(0 0 1) Ba2 Ge1 S10 Sb4 surface [P4_2/mbc, No. 135], 2 S termination above Sb4S2, from the bulk band edges
functional: HSE
CBM depth below vacuum: 4.2 eV

As1 Ba2 Li2 Sb1 [P-6m2, No. 187], C on the Sb site (C_{Sb}), in the growth that favours it most
functional: r2SCAN+rVV10 with HSE06 band edges
defect formation energy of the +1 charge state for EF at the valence band edge: 2.56 eV
defect formation energy of the 0 charge state for EF at the valence band edge: 2.75 eV
defect formation energy of the -1 charge state for EF at the valence band edge: 3.43 eV

(1 1 0) Ba3 C1 F7 O3 Sc1 surface [Cmcm, No. 63], Ba termination above 3 F, from the bulk band edges
functional: r²SCAN
CBM depth below vacuum: 0.1 eV

Pb0.733La0.267Te [Fm-3m], random alloy
functional: r2SCAN+rVV10
remark: The cell didn't keep the structure that is given, since its atoms moved up to 1.1 Å from their sites, so its values are those of a distorted form
average volume per atom: 35 Å³ per atom